DFT results

hexagonal palladium silicide | optB88-vdW//rev-vdW-DF2 (remark: counts from a falsely ferromagnetic state of an element) | ΔHf(298 K), harmonic approximation -0.608 eV/atom
Hf7P4 in C2/m | r2SCAN+rVV10//rev-vdW-DF2 (remark: not checked against measurements) | ΔHf(298 K) from Hf(s) and P(s, black), harmonic approximation -1.190 eV/atom
L12 ZnPt3 in Pm-3m | r2SCAN+rVV10//rev-vdW-DF2 (remark: not checked against measurements) | ΔHf(298 K), harmonic approximation -0.360 eV/atom
rock-salt scandium phosphide in Fm-3m | r2SCAN+rVV10//rev-vdW-DF2 (remark: not checked against measurements; counts from a magnetic state of an element, which rev-vdW-DF2 finds nonmagnetic) | ΔHf(298 K) from Sc(s) and P(s, black), harmonic approximation -1.718 eV/atom
titanium tetrafluoride in Pnma | rev-vdW-DF2 (remark: not checked against measurements; has imaginary modes) | ΔfH at T = 298 K, harmonic, referenced to Ti(s) + F2(g) at p(F2) = 1 bar -3.428 eV/atom
rhombohedral boron subnitride B13N2 | r2SCAN+rVV10//rev-vdW-DF2 (remark: not checked against measurements; has imaginary modes; its phonons are doubtful) | enthalpy of formation at 298 K from α-boron and N2 gas at 1 bar (harmonic approximation) -0.235 eV/atom
ReO3-type titanium(III) fluoride | r2SCAN+rVV10//rev-vdW-DF2 (remark: not checked against measurements; open d shells are described poorly without a U) | ΔfH at T = 298 K, harmonic, referenced to Ti(s) + F2(g) at p(F2) = 1 bar -3.657 eV/atom
boron nitride in P-6m2 | r2SCAN+rVV10//rev-vdW-DF2 (remark: not checked against measurements) | enthalpy of formation at 298 K from α-boron and N2 gas at 1 bar (harmonic approximation) -1.367 eV/atom